Calculated properties

## 3C-silicon carbide, Be at the Si position (Be_{Si}), 3C polytype, charge -1, spin 1/2, about C3v symmetry, nucleus: Si with 4 C at 1.88 to 1.89 Å, 4.64 Å from the atom with the most spin, mean of 3 alike
PBEsol on HSE06 geometries results
remark: the isotropic part lacks core polarization
A_iso(²⁹Si): -1.53 MHz
axial spin-dipolar term b of the ²⁹Si A-tensor (A∥ = a_iso + 2b): -0.99 MHz